First-principles data

At the PBEsol on HSE06 geometries level, Li at an interstitial site paired with Zn replacing Ga (Li_{i}–Zn_{Ga}) in beta-Ga2O3 (C2/m) (charge +1, spin 1/2, on the Ga site with 4 O at a mean 1.84 Å, about C1 symmetry, nucleus: Li with 4 O at 1.74 to 2.12 Å, 1 Ga at 2.27 Å and 1 Zn at 2.27 Å, part of the defect, 3.55 Å from the atom with the most spin) shows an isotropic ⁷Li hyperfine coupling a of -0.19 MHz, an axial ⁷Li hyperfine coupling b (A∥ = a + 2b) of 0.38 MHz, a quadrupole coupling eQVzz/h of ⁷Li of -0.30 MHz and a net spin on the atom (in its Voronoi cell) of 0.000 electrons.
According to rev-vdW-DF2, Ta_4 cluster on 1L-MoSe2 (lowest-lying isomer found, unreacted with the support) (remark: the same calculation in r2SCAN+rVV10 missed its lab check; rests on an intact structure that is metastable against reacting with the surface) has a binding energy per atom against isolated adatoms (positive if bound) of 2.76 eV, an energy to detach one atom as an isolated adatom of 3.90 eV, an energy per atom relative to the bulk metal of 3.16 eV, a binding energy per atom against free atoms (positive if bound) of 5.10 eV and an energy to split into adsorbed clusters of 2 and 2 atoms of 5.78 eV.
According to optB88-vdW//rev-vdW-DF2, the surface reaction MoP(PF3)(ads) → Mo(PF3)(ads) + P(ads) on the Mo/N-terminated (001) plane of β-Mo2N (remark: the same calculation in rev-vdW-DF2 missed its lab check; the saddle has no imaginary mode on a rigid slab; the barrier may be too low, as DFT didn't follow the whole path) has an activation barrier from the adsorbed reactant of 0.87 eV.
At the HSE06-D3(BJ)//r2SCAN+rVV10 level, the reaction O-AlMeCl* + N2H4 → O-AlCl(NHNH2)* + CH4 (co-reactant's ligand exchange; following O-H* + AlMe2Cl → O-AlMeCl* + CH4; the grafted Al is bonded to one O and one OH of the surface) on α-cristobalite SiO2(101) with a single-silanol density of 4.9 nm⁻² (computational cell spanning 1.63 nm^2) (remark: r2SCAN+rVV10 missed its lab check on barriers; a lower path may exist) shows an activation barrier (from the adsorbed state) of 1.39 eV, a transition-state energy (relative to the separated reactants) of 0.09 eV and a reverse barrier (from the adsorbed products) of 1.02 eV.
According to r2SCAN+rVV10, polar orthorhombic (Pca21) Hf0.5Zr0.5O2 with Ba on 3.12% of the cation sites and compensating vacancies on 1.56% of the O sites (clamped to the polar phase's (111) plane at +2% biaxial strain, in its own lowest orientation, one quasi-random Zr16Hf15BaO63 cell) has an effective coordination number of O of 3.3 and a mean bond length of O of 2.145 Å.
According to HSE06 on r2SCAN geometries, a Zn atom (bonded to 4 O at 1.90 to 2.15 Å) in amorphous mixed oxide of indium, gallium and zinc in the atomic proportions 1:1:4 (quenched structure 6, no defects) (remark: such values missed their lab check; a learned potential made the glass) has a quadrupole coupling C_Q of ⁶⁷Zn of -31.5 MHz.
At the HSE06 on r2SCAN geometries level, an O atom (bonded to 3 In; 1.58 Å from the defect) at interstitial H (charge -1; as a hydroxyl; nearest metals In at 2.4 Å, In at 2.5 Å, In at 2.7 Å, In at 2.9 Å and In at 2.9 Å) in glassy In2O3 (remark: such values missed their lab check; a learned potential made the glass; it may ionize in a larger cell; metals trap two of the electrons, and in HSE06 such forms are almost never as stable as charge +1; includes a lasting rearrangement of the glass) shows a quadrupole coupling C_Q of ¹⁷O of 4.10 MHz.
According to RPBE//rev-vdW-DF2, the reaction Ti(C6H6)2* → Ti(C6H6)* + C6H6* on Si-terminated C54-TiSi2(111) precovered with 1.7 C6H6 per nm² (periodic surface cell of 1.82 square nanometres) (remark: the path may rise further; only an estimate, as no saddle converged; the reactant is unbound in this method, so this means little) has an activation barrier from the adsorbed reactant of 0.77 eV.
At the PW6B95-D3(BJ)//ωB97X-D3(BJ) level, the reactant complex of the gas-phase oxidative addition RhCp + H2S → RhHCp(SH) (spin multiplicity 3) (remark: not checked against measurements) shows an enthalpy at 298 K relative to the separated reactants of -97.5 kJ/mol.
At the RPBE ΔSCF on r2SCAN+rVV10 geometries level, an Al atom (bonded to C, and to 3 Cu of the surface) of intact adsorbed AlMe on clean Cu(111) surface (surface concentration Γ = 1.14 nm⁻²) (remark: not checked against measurements) shows a core-level Al 2p3/2 binding-energy shift (relative to Al bonded to C in gaseous AlMe, after adding the adsorbate-free surface's work function) of -3.40 eV.
At the LAK on r2SCAN geometries level, an O atom (bonded to 2 In and 1 Ga; 2.89 Å from the defect) at interstitial H (charge -1; as H on metal; nearest metals Zn at 1.6 Å, In at 1.9 Å, Zn at 2.4 Å, Zn at 2.5 Å and Ga at 2.9 Å) in amorphous mixed oxide of indium, gallium and zinc in the atomic proportions 2:1:3 (remark: such values missed their lab check; a learned potential made the glass; usually not the lowest form at this charge) shows a quadrupole coupling C_Q of ¹⁷O of 5.53 MHz.
At the r2SCAN on r2SCAN+rVV10 geometries level, a surface O atom (bonded to 3 Ti, and to Hf of the adsorbate; 0.2 Å above the adsorbate-free surface's top heavy atom) beside reacted Hf(NMe2)4 (turned into C8H27HfN4 (with H3 from the slab, on O)) on TiN(111) covered by 2/3 ML O + 1/3 ML OH, both on the N sites that continue the bulk lattice (surface concentration Γ = 0.62 nm⁻²) (remark: an idealized termination; other products may be lower; the hole is probably overscreened in this small cell) shows a Bader charge of O (with the core hole, counting its charge) of -0.85 e.
At the one-shot HSE06 on r2SCAN+rVV10 orbitals and geometries level, an unsupported orthorhombic SnO2(110) film (α-PbO2 type, Pbcn, 4 cation layers) (HF adsorbed on both surfaces at 2 per 39 Å² each, indexed to lattice parameters 4.7, 5.7 and 5.2 Å) (remark: not checked against measurements) shows a surface energy (mean of both faces, relative to the crystal and free HF at 0 K) of -0.41 J/m², an energy relative to the bulk rutile (P42/mnm) phase and free HF at 0 K of -64.1 meV per cation, an energy of the crystal that it was cut from relative to the bulk rutile (P42/mnm) phase of 59.5 meV per cation and an energy change from the bare film (per HF taken up, negative if favorable) of -2.193 eV.
At the r2SCAN+rVV10//rev-vdW-DF2 level, the reaction CHCHCCHC* → CHCHCCC* + H* on Al/Cu-terminated η2-CuAl(001) (axes b < c < a) (remark: the same calculation in rev-vdW-DF2 missed its lab check) shows an activation barrier from the adsorbed reactant of 1.68 eV.
At the ωB97M-V/C-PCM//B3LYP-D4 level, the aq. reaction producing NH3 + AlCl(OH)2(H2O) from HCl + Al(OH)2(NH2)(H2O) (1 mol dm⁻³ in pure water, undissociated forms, no explicit solvent) (remark: checked against only a few measurements) shows a Gibbs energy of reaction at 25 °C of -9.4 kJ/mol.
At the r2SCAN+rVV10 level, Si_1 on Mg(0001) (remark: not checked against measurements) shows an adsorption energy from the free atom (negative if bound) of -3.315 eV.